r²SCAN+rVV10 gives tetragonal MgBaBr<sub>4</sub> [I4<sub>1</sub>/a] a Mg NQCC (absolute value) of 2.92 MHz, a highest ν<sub>NQR</sub>(Mg) of 0.875 MHz, a bromine electric field gradient (V<sub>zz</sub>) of 13.7 ×10²¹ V/m², a η of the EFG at Br of 0.62, a Br NQCC (absolute value) of 102 MHz and a highest ν<sub>NQR</sub>(Br) of 54.2 MHz. r²SCAN+rVV10 predicts that orthorhombic ScCuCaTe<sub>3</sub> [Pnma] has a Cu NQCC (absolute value) of 3.83 MHz, a highest ν<sub>NQR</sub>(Cu) of 1.99 MHz, a scandium electric field gradient (V<sub>zz</sub>) of -0.79 ×10²¹ V/m², a η of the EFG at Sc of 0.10, a Sc NQCC (absolute value) of 4.19 MHz and a highest ν<sub>NQR</sub>(Sc) of 0.897 MHz. DFT (r2SCAN) gives CaMnFeC2 [I-4m2] a Mn NQCC (absolute value) of 46.7 MHz, a highest ν<sub>NQR</sub>(Mn) of 14.0 MHz, an iron electric field gradient (V<sub>zz</sub>) of 1.30 ×10²¹ V/m², a η of the EFG at Fe of 0.00, a carbon electric field gradient (V<sub>zz</sub>) of 1.19 ×10²¹ V/m² and a η of the EFG at C of 0.43. DFT (r2SCAN) gives triclinic Na<sub>2</sub>Zn(SeO<sub>4</sub>)<sub>2</sub>·2H<sub>2</sub>O [P-1] a Zn NQCC (absolute value) of 14.3 MHz, a highest ν<sub>NQR</sub>(Zn) of 4.14 MHz, a selenium electric field gradient (V<sub>zz</sub>) of -3.16 ×10²¹ V/m² and a η of the EFG at Se of 0.30. r²SCAN+rVV10 predicts that tetragonal Bi<sub>2</sub>Sc<sub>2</sub>Sr<sub>2</sub>P [I4/mmm] has a Sc NQCC (absolute value) of 49.8 MHz, a highest ν<sub>NQR</sub>(Sc) of 10.6 MHz, a bismuth electric field gradient (V<sub>zz</sub>) of -4.20 ×10²¹ V/m², a η of the EFG at Bi of 0.00, a Bi NQCC (absolute value) of 42.8 MHz and a highest ν<sub>NQR</sub>(Bi) of 7.14 MHz. DFT (r2SCAN) gives rhombohedral Al<sub>6</sub>Ga<sub>12</sub>Zn [R-3] an Al NQCC (absolute value) of 4.87 MHz and a highest ν<sub>NQR</sub>(Al) of 1.39 MHz. DFT (r2SCAN) predicts that orthorhombic SnScAgSeS<sub>2</sub> [Cmcm] has a S NQCC (absolute value) of 13.8 MHz and a highest ν<sub>NQR</sub>(S) of 6.93 MHz. DFT (r2SCAN) predicts that monoclinic RuLiNaO<sub>3</sub> [C2/m] has a Ru NQCC (absolute value) of 96.3 MHz and a highest ν<sub>NQR</sub>(Ru) of 28.9 MHz.